First-principles data

With r2SCAN, we obtain for Pd3Se8 (P21) a density of 5.53 g/cm³, an energy above competing phases of 11 meV/atom and a cohesive energy of 3.21 eV/atom.

Calculations on CsWO3F (P-6) with r2SCAN yield a density of 5.96 g/cm³, an energy above competing phases of -17 meV/atom and a cohesive energy of 5.60 eV/atom.

With r2SCAN, we obtain for LiPaO3 (R-3c) a density of 7.19 g/cm³ and a cohesive energy of 6.66 eV/atom.

Calculations on hübnerite (MnWO4) with r2SCAN yield a density of 7.35 g/cm³, an energy above competing phases of -89 meV/atom and a cohesive energy of 6.06 eV/atom. In experiments on it, the density is 7.2 g/cm³.

Calculations on inverse perovskite Ba3PbO with r²SCAN+rVV10 yield a density of 6.50 g/cm³, an energy above competing phases of -67 meV/atom, a cohesive energy of 4.17 eV/atom and a states at Fermi level of 0.02 per eV per atom.

Calculations on In2Si2O7 (C2/m) with r2SCAN yield a density of 5.01 g/cm³, an energy above competing phases of -22 meV/atom and a cohesive energy of 5.60 eV/atom. When it is measured, the density is 5112 kg/m³.

With r²SCAN+U, we obtain for Tl2Cr3O12 (R-3) a density of 4.30 g/cm³ and an energy above competing phases of 21 meV/atom.

With r²SCAN+rVV10, we obtain for Hf7N8 (R-3m) (spin polarization neglected) a density of 12.81 g/cm³, a cohesive energy of 7.58 eV/atom and a states at Fermi level of 0.083 per eV per atom.

Calculations on Rh3Cu2Al4 (I4/mmm) with revTPSS yield a density of 7.82 g/cm³ and a states at Fermi level of 0.24 per eV per atom.

With r²SCAN+rVV10, we obtain for SnGe17As2 (R3m) a density of 5.38 g/cm³, an energy above competing phases of 13 meV/atom and a cohesive energy of 3.93 eV/atom.

With r2SCAN, we obtain for Rb2ZnSiTe4 (I-42m) a density of 4.68 g/cm³, an energy above competing phases of 7 meV/atom and a cohesive energy of 2.84 eV/atom.

Calculations on Zn26SnTe27 (F-43m) (spin polarization neglected) with r²SCAN+rVV10 yield a density of 5.63 g/cm³ and a cohesive energy of 2.60 eV/atom.